According to r2SCAN, an O atom (bonded to 3 Ga; 3.44 Å from the defect) at interstitial H (charge -1; as a hydroxyl; nearest metals Zn at 2.5 Å, Ga at 2.5 Å, Ga at 2.6 Å, Ga at 2.6 Å and Ga at 2.8 Å) in amorphous Ga-Zn oxide (Ga:Zn = 5:1) (remark: not checked against measurements; a learned potential made the glass; metals trap two of the electrons; without the cell's charged background, about 0.2 eV higher per unit of positive charge; with the core hole its sign may differ) has an initial-state O 1s binding-energy shift (relative to its element's mean in the defect-free film) of -0.30 eV and an initial-state O 1s binding-energy shift (relative to the same atom without the defect) of -0.26 eV.
At the G0W0@ωB97X-D3(BJ)//ωB97X-D3(BJ) level, gaseous Zn(OtBu) (name: (tert-butoxo)zinc) (remark: not checked against measurements) shows a binding energy of occupied level 19 (counted from the highest, with levels of like energy grouped) of 29.4 eV.